Task: estimate the r2SCAN ΔSCF result for an O atom (neighbours Ga at 1.82 Å (which has 4 O), Zn at 2.04 Å (4 O), In at 2.15 Å (5 O); 4.0 Å from the defect) at an O vacancy (charge 0; the missing O was bonded to 2 In and 1 Zn; nearest metals Zn at 1.6 Å, In at 1.9 Å, In at 1.9 Å, Ga at 3.3 Å and Zn at 3.6 Å) in amorphous InGaZnO4 generated with a cooling rate of 3 K/ps (remark: not checked against measurements; a learned potential made the glass).
Answer: O 1s core-level binding energy shift relative to the O average in the defect-free film -0.23 eV